* Ba3HgTa2O9 in P-3c1: r²SCANh volume 14.7 Å³ per atom
* TaBeBC in P4/nmm: DFT-PBE volume 9.1 Å³ per atom